Calculations on Ba2CaB2Se4S2 (P-1) with SevenNet-l3i5+D3(BJ) (machine-learned potential) yield a formation energy from the elements of -1.31 eV per atom.
With HSE06, we obtain for LiAlTe2 (P-3m1, trigonal) (remark: doubtful: it includes the strain energy of another functional's geometry) a formation energy from the elements of -0.74 eV per atom.
With PBEsol, we obtain for Sc2HfWO (P4/mmm, tetragonal) a formation energy from the elements of -1.07 eV per atom.
Calculations on Sr4In6O12Te (I-43m, cubic) with SevenNet-0 (machine-learned potential) yield a formation energy from the elements of -1.88 eV per atom.